Ge5Si3 in R3m (-1.2% uniaxial strain along [11-20]) was studied in hybrid DFT (HSE06), where its average strain perpendicular to the loading direction equals 0.224 %. Within DFT (r2SCAN), TaP in I41md (-2.4% uniaxial strain along [001]) is found to have an average strain perpendicular to the loading direction of 0.630 %.